GGA-PBEsol run on trigonal Mg3Zn3S5Se (space group P3m1) finished: CBM effective mass = 0.18 m_0
GGA-PBEsol run on MgHgZn3S5 (space group R3m) finished: CBM effective mass = 0.15 m_0
PBE+D3(BJ) run on hexagonal ordered InSe0.5S0.5 (space group P-6m2), -1% uniaxial strain along [11-20] (remark: doubtful: the differences between the cells may be largely numerical noise or rounding) finished: CBM effective mass = 0.11 m_0
GGA-PBEsol run on PbCd5S2Se4 (space group Cm), +1.5% uniaxial strain along [010] finished: CBM effective mass = 0.20 m_0
LAK run on InGa2BN4 (space group Pm) finished: CBM effective mass = 0.20 m_0
GGA-PBEsol run on orthorhombic lithium phosphate (space group Pnma), -2% biaxial strain in the (001) plane finished: CBM effective mass = 0.63 m_0
PW91 run on tetragonal magnesium tin nitride (space group I-42d) finished: CBM effective mass = 0.13 m_0
WC run on monoclinic ScAl3O6 (space group Cm), +1.2% biaxial strain in the (100) plane (remark: doubtful) finished: CBM effective mass = 0.97 m_0
vdW-DF-C09 run on orthorhombic ordered Ba0.5Sr0.5Zr0.5Ti0.5O3 (space group Pmm2), +0.75% uniaxial strain along [001] finished: CBM effective mass = 0.59 m_0
r2SCAN+D3(BJ) run on rhombohedral YLuSe2F2 (space group R-3m), -0.8% biaxial strain in the (0001) plane finished: CBM effective mass = 0.50 m_0
GGA-PBEsol run on rhombohedral La2ScAlO6 (space group R-3), +1% biaxial strain in the (0001) plane (remark: doubtful) finished: CBM effective mass = 2.25 m_0
PBE+U run on orthorhombic ordered PbZr0.5Ti0.5O3 (space group Pmm2) finished: CBM effective mass = 0.33 m_0